First-principles data

Task: estimate the rev-vdW-DF2 result for the band of the O-H stretch of weakly hydrogen-bonded OH bonded to Ru and Si (one mode per cell) at the reacting site after the step O-H* + Ru(EtCp)(dmpd) → O-Ru(dmpd)* + EtCpH (dmpd = 2,4-dimethylpentadienyl) on hydroxylated α-cristobalite SiO2(101) (single silanols, 4.9 OH/nm²) (1.6 nm² surface cell) (remark: such values missed their lab check in r2SCAN+rVV10; the product may have lower forms).
Answer: harmonic frequency ω 3477 cm⁻¹